## SnZnCu2S4 [I-42m]
hybrid DFT (HSE06) results
calculated VBM–CBM gap: 1.2 eV

## GeHfO3 [Pm-3m]
hybrid DFT (HSE06) results
calculated VBM–CBM gap: 2.6 eV

## PbC2O4 [C2/c], (010) in-plane biaxial strain of +0.8%
SCAN results
calculated VBM–CBM gap: 3.2 eV

## Co4Zr3Si4 [Immm], (001) in-plane biaxial strain of -1.6%
DFT (r2SCAN) results
calculated VBM–CBM gap: 0.0 eV

## C5H13O3P [P21/c], pressurized to 2 GPa
r2SCAN+rVV10 results
calculated VBM–CBM gap: 5.9 eV

## TlPb2F5 [I4/mmm]
DFT-PBEsol results
calculated VBM–CBM gap: 3.5 eV

## C16H4F6P2Se2 [P-1], pressurized to 1.5 GPa
r2SCAN+D3(BJ) results
calculated VBM–CBM gap: 1.3 eV

## VLi3Se4 [Imm2]
vdW-DF-cx results
calculated VBM–CBM gap: 0.0 eV

## Pt5Cr [Pm]
HSE03 results
calculated VBM–CBM gap: 0.0 eV

## Be3MgSe4 [P-43m], (001) in-plane biaxial strain of -1.5%
DFT (r2SCAN) results
calculated VBM–CBM gap: 3.1 eV

## Mg2Co2Ga3 [C2/m], +2% biaxial strain in the (001) plane, other dimensions held
DFT-PBEsol results
calculated VBM–CBM gap: 0.0 eV

## gamma-Ta2Ba4O9 [P63/m], -2.4% uniaxial strain parallel to [1-100]
LC-ωPBE results
calculated VBM–CBM gap: 10.9 eV

## Zn2Ni4HfGe [P4/mmm]
AM05 results
calculated VBM–CBM gap: 0.0 eV

## C8H6O4 [P-1], pressurized to 2 GPa
rev-vdW-DF2 results
calculated VBM–CBM gap: 2.4 eV

## ScGe2SbTe5 [P3m1], pressurized to 3 GPa
hybrid DFT (HSE06) results
calculated VBM–CBM gap: 0.5 eV

## ordered YSc0.5In0.5N2 [I-4m2]
hybrid DFT (HSE06) results
calculated VBM–CBM gap: 1.8 eV

## ordered PbS0.25Se0.25Te0.5 [Cmmm]
hybrid DFT (HSE06) results
calculated VBM–CBM gap: 0.5 eV

## In3Ir2RuSc3 [P-62m]
DFT-PBEsol results
calculated VBM–CBM gap: 0.0 eV

## SrGeCl6 [R-3m]
r2SCANh results
calculated VBM–CBM gap: 2.9 eV

## HgLi2GeS2Se2 [Fmm2]
GW (G₀W₀@HSE06) results
calculated VBM–CBM gap: 2.7 eV

## Ag2LaO4 [I41/a], (001) in-plane biaxial strain of -0.75%
hybrid DFT (HSE06) results
calculated VBM–CBM gap: 0.0 eV

## AgLaSrS2Se [Cmcm]
revPBE0 results
calculated VBM–CBM gap: 3.4 eV

## MoFeMn2O6 [R3]
DFT-PBEsol results
remark: doubtful: the run may have ended in a false, metastable or unconverged electronic or spin state
calculated VBM–CBM gap: 0.0 eV

## Pt8MoTa [Cmmm]
hybrid DFT (HSE06) results
calculated VBM–CBM gap: 0.0 eV